K2NiF4-type Ca2GeO4: theory against experiment

Density. Calculations give 4.42 g/cm³ with DFT-r2SCAN, 4.407 g/cm³ with DFT-HSE06, 4.422 g/cm³ with DFT-PBEsol, 4.5 g/cm³ with r2SCAN0 and 4.46 g/cm³ with r2SCAN+rVV10. Experiment gives 4.42 g/cm³ (K2NiF4 type, 298 K, X-ray density, X-ray powder diffraction).

Lattice constant c. Calculations give 11.64 Å with DFT-PBEsol and 11.72 Å with DFT-HSE06. Measurements give 11.88 Å (K2NiF4 type, 298 K, X-ray powder diffraction).

Lattice constant a. Calculations give 3.734 Å with DFT-HSE06 and 3.738 Å with DFT-PBEsol. In the lab it is 3.7 Å (K2NiF4 type, 298 K, X-ray powder diffraction).